Compound & Space group & Case & Functional & Remark & Result \\
\hline
reaction of HF(aq) with the low-k SiOCH model cluster Si(CH3)2(OH)-OH that cleaves the Si–O bond & - & 3 additional explicit water molecules, 1 M etchant, associative mechanism & ωB97M-V/SMD//B3LYP-D4 & this method missed its lab check; the change with temperature is unreliable & largest free energy barrier at 80 °C measured from the reactants or any preceding minimum 97.5 kJ/mol; common logarithm of the transition-state theory (TST) rate per bond per second in 1 molar etchant at 80 °C -1.6 \\
gaseous PMe2 & - & name: dimethylphosphorus & ωB97M-V//ωB97X-D3(BJ) & - & energy of the relaxed cation relative to the cation at the neutral geometry -0.17 eV; change in anion energy upon geometry optimization from the neutral structure -0.06 eV \\
hexagonal lanthanum(III) oxide & P-3m1 & Vac_O-mediated F_O diffusion, path: the lowest for long-range travel within one plane, charge +3 & hybrid DFT (HSE06) & the pair may not be bound; not checked against measurements & E_mig 0.65 eV \\
subsurface C migration toward the (100) surface of Pd & - & carbon at 1.6 atoms/nm², resurfacing from the most favorable site at most 2.15 Å deep to the most favorable surface site & BEEF-vdW on rescaled rev-vdW-DF2 geometries & - & overall barrier height excluding zero-point energy 0.84 eV \\
amorphous In-Ga-Zn oxide (In:Ga:Zn = 1:2:1) & - & Zn atom (bonded to 4 O; 3.91 Å from the defect) at interstitial H (charge -1; as H on metal; nearest metals In at 1.8 Å, In at 2.6 Å, In at 3.2 Å, In at 3.4 Å and Ga at 3.4 Å) & DFT (r2SCAN) & not checked against measurements; a learned potential made the glass; usually not the lowest form at this charge; without the cell's charged background, about 0.2 eV higher per unit of positive charge; with the core hole its sign may differ & initial-state ΔBE(Zn 1s) vs. the Zn mean in the defect-free film -0.26 eV; initial-state contribution to the Zn 1s binding energy shift, referenced to the same atom with no defect present -0.09 eV \\
interstitial carbon near the interfaces of SiO2 on the polar basal faces of 4H-SiC & - & depth 6.8 Å in 4H-SiC, interface 1, (0001) Si-face 4H-SiC against SiO2, 1 C + 2 Si coordinated (charge +2), 1 C + 3 Si coordinated (charge -2) & hybrid DFT (HSE06) & one site in one model; this method missed its lab check & defect effective U parameter centered on charge state 0 0.69 eV; defect effective U parameter centered on charge state -1 0.37 eV \\
gaseous SnEtCl & - & name: chloro(ethyl)tin & binary-encounter-Bethe (BEB) theory on Hartree-Fock orbitals with an ωB97M-V threshold & not checked against measurements & peak value of the total electron ionisation cross-section Q_ion 13.1 Å²; energy of the electron-impact ionisation cross-section maximum 64 eV \\
amorphous Ga-Zn oxide (Ga:Zn = 2:1) & - & O atom (neighbours Ga at 1.86 Å (which has 3 O), Ga at 1.87 Å (4 O), Ga at 2.06 Å (5 O); 2.69 Å from the defect) at an O vacancy holding one H (charge 0; as H on metal; the missing O was bonded to 2 Ga and 1 Zn; nearest metals Ga at 1.6 Å, Ga at 1.8 Å, Zn at 2.1 Å, Ga at 3.2 Å and Ga at 3.3 Å) & LAK on r2SCAN geometries & a learned potential made the glass; this form is never the stable one in HSE06 & integrated s spin density within the atom's PAW sphere 0.006 electrons; spin-up minus spin-down p occupancy of the atom's PAW sphere 0.071 electrons \\
the aqueous cleavage of the Si-N bond of SiH(OH)2-NHSiH3 (a cluster model of silicon nitride) by OH⁻ & - & 3 further explicit waters, etchant at 1 mol/L, associative path & B3LYP-D4/C-PCM & this method missed its lab check; ωB97M-V's Si-N barriers are far below those from measured etch rates & Gibbs free energy rise ΔG (25 °C, between the two barrier-defining points of ωB97M-V) 66.3 kJ/mol \\
bare Mo(110) & - & Cu atom (in C10H14CuO4; bonded to O and C, and to 3 Mo of the surface) of the adsorbed product of the step Cu(acac)2 → Cu(acac)* + acac*, coverage 0.89 per nm² & r2SCAN+rVV10 & the product may have lower forms & length of the Cu–O bond 2.07 Å; length of the Cu–C bond 2.09 Å; shortest Cu–Mo bond length to the surface 2.59 Å; longest Cu–Mo bond length to the surface 2.70 Å; vertical offset Δz from the highest non-H atom of the pre-adsorption surface 2.0 Å \\
N_O defect in a-In-Zn-O (In/Zn = 2/1) & - & averaged over sites & hybrid DFT (HSE06) & a learned potential made the glass; not checked against measurements, and a related check on crystals missed; a single hole may be bound too weakly & E_CBM - E(+1/0) 0.08 eV; E_CBM - E(0/-1) 0.36 eV; E(+1/0) - E_VBM 1.82 eV; E(0/-1) - E_VBM 1.53 eV \\
wurtzite Al0.67Sc0.33N containing 16.7 at.% boron relative to total cations & - & (0001)-oriented film at +3% biaxial strain, single Al24Sc16B8N48 special quasirandom structure & DFT (PBEsol) & the same calculation in r2SCAN+rVV10 missed its lab check & squared thickness-mode coupling factor k_t² 26.9 % \\